Computed values

Compound	Space group	Case	Method	Remark	Result
CaIrP	P2_13	point defect Co_Ir, 1 of 8 replaced	AM05	-	electronic density of states near the Fermi level (within about 0.4 eV) 0.278 states/eV per atom
Rb2In2As2O(010) surface	C2/m	t_film = 6.4 Å	hybrid DFT (HSE06)	-	computed band gap 1.4 eV
Cd3Hg2S2Te3(11-20) surface	R3m	t_film = 4.4 Å	DFT (r2SCAN)	-	nearest-neighbor distance averaged over all atoms 2.616 Å; height difference between the highest and lowest nuclei in the film 3.059 Å; shortest nearest-neighbor distance 2.464 Å
Pd2Sn3	P63/mmc	(0001) surface, 6.5 Å film	WC	-	work function φ 4.0 eV
PtSn2(010) surface	P2_1/c	t_film = 6.6 Å	DFT (PBEsol)	-	surface energy γ 0.9 J/m²
NiCuZnAl	P4mm	point defect Pb_Al, 1 of 8 replaced	DFT (PBEsol)	-	substitutional energy 2.7 eV
InSb2Se3	P-3m1	-	r2SCAN+D3(BJ)	-	lattice constant a 4.050 Å; unit-cell parameter c 23.12 Å
HgGeS	P3m1	(11-20) surface, 5.3 Å film	r2SCAN+SOC	-	E_vac − E_VBM 5.6 eV
BaMgAsH(11-20) surface	P3m1	t_film = 9.0 Å	DFT-LDA	doubtful: it includes the strain energy of another functional's geometry	surface energy γ 0.9 J/m²
ZrNb3C2N2	P4/mmm	-	DFT (r2SCAN)	-	lattice constant a 3.167 Å; unit-cell parameter c 9.055 Å; crystal density 7.717 g/cm³; nearest-neighbor distance averaged over all atoms 2.222 Å; shortest nearest-neighbor distance 2.198 Å
Y2Ni3TiGe4	C222	point defect Ga_Ge (site 1 of 3), 1 of 12 replaced	rev-vdW-DF2	-	electronic density of states near the Fermi level (within about 0.4 eV) 0.533 states/eV per atom
Ag3SnSe4	Fmm2	-	hybrid DFT (HSE06)	-	electronic density of states near the Fermi level (within about 0.4 eV) 0.493 states/eV per atom